Calculated properties

Crystal, Space group, Theory, Result, experiment
SrPd₂Bi₂, P1̄, BEEF-vdW, density of states within about 0.4 eV of the Fermi level 0.477 states/eV per atom, -
MnCo2Sn, Fm-3m, AM05, density of states within about 0.4 eV of the Fermi level 0.514 states/eV per atom; spin polarisation near the Fermi level 33.67 %; largest spin moment on one atom 3.153 μB, "ordered moment = 4 μB (L2_1, for Mn)"